DFT results

r2SCAN on r2SCAN+rVV10 geometries run on dried amorphous SiO2, with strained, exposed Si and 1.4 free OH per nm², surface Si atom (bonded to 3 O, and to C of the adsorbate; 1.3 Å below the adsorbate-free surface's top heavy atom) beside reacted hexafluorobutadiene (inserted into a surface Si-O bond), coverage 0.69 per nm² (remark: one small patch, and a learned potential made the glass; the surface is metastable, as it has a lower form; other products may be lower) finished: ground-state Bader charge of Si = 3.11 e, net Bader charge of the core-ionized silicon atom, core-hole charge included = 2.97 e
r2SCAN on r2SCAN+rVV10 geometries run on CoSi2(111) without adsorbates, its outer trilayer consisting of one Co plane between two Si planes, surface Si atom (bonded to 3 Co and 2 Si, and to O of the adsorbate; 0.1 Å below the adsorbate-free surface's top heavy atom) beside intact adsorbed OH, surface coverage 0.91 nm⁻² finished: ground-state Bader charge of Si = 1.16 e, net Bader charge of the core-ionized silicon atom, core-hole charge included = 0.33 e
r2SCAN on r2SCAN+rVV10 geometries run on pristine p(2×2)-reconstructed Si(100) with buckled dimers, surface Si atom (bonded to 3 Si, and to C of the adsorbate; 0.5 Å below the adsorbate-free surface's top heavy atom) beside intact adsorbed Mo(CO)6, surface coverage 0.85 nm⁻² (remark: at best metastable, as a reacted form is lower) finished: ground-state Bader charge of Si = 0.46 e, net Bader charge of the core-ionized silicon atom, core-hole charge included = -0.87 e
r2SCAN on r2SCAN+rVV10 geometries run on clean NiSi(010) surface (indexed in Pnma with b as the shortest axis), surface Si atom (bonded to 4 Ni and Si, and to S of the adsorbate; level with the adsorbate-free surface's top heavy atom; one of 2 alike) beside adsorbed atomic S, surface coverage 0.89 nm⁻² (remark: the thin slab distorts; the surface is metastable, as it has a lower form; a bond of the surface opens) finished: ground-state Bader charge of Si = 0.83 e, net Bader charge of the core-ionized silicon atom, core-hole charge included = -0.09 e, difference between the highest and lowest initial-state Si 2p3/2 shifts of like atoms = 0.16 eV
r2SCAN run on β-Si3N4 [P63/m], interstitial N, charge -1, on the N site with 3 Si at 1.73 to 1.74 Å finished: net Bader charge of one silicon atom located 3.1 Å from the centre of the defect = 3.08 e, net Bader charge of one nitrogen atom located 3.2 Å from the centre of the defect = -2.31 e, net Bader charge of one nitrogen atom located 3.5 Å from the centre of the defect = -2.30 e, net Bader charge of one nitrogen atom located 4.0 Å from the centre of the defect = -2.30 e, net Bader charge of one silicon atom located 4.0 Å from the centre of the defect = 3.09 e
r2SCAN run on RuAl intermetallic [Pm-3m], Si substituting for Al at the unstable stacking fault for [001] slip on the (110) plane (remark: this method probably overstates the magnetism) finished: silicon Bader net charge at the nearest site to the fault plane = 0.70 e, nearest-neighbor distance of Si on the site nearest the fault plane = 2.357 Å, net atomic charge of Si from Bader analysis, far from the fault = 0.59 e, Si nearest-neighbour distance far from the fault plane = 2.515 Å
r2SCAN on r2SCAN+rVV10 geometries run on amorphous Al2O3 bearing 7.2 OH groups per square nanometer, Si atom (bonded to 3 H and N) of intact adsorbed SiH3(NEt2), surface coverage 0.90 nm⁻² (remark: one small patch, and a learned potential made the glass; the surface is metastable, as it has a lower form) finished: ground-state Bader charge of Si = 2.73 e, net Bader charge of the core-ionized silicon atom, core-hole charge included = 2.00 e, adsorbate's uptake of Bader electrons in response to core ionisation (overstates the charge transfer) = 0.13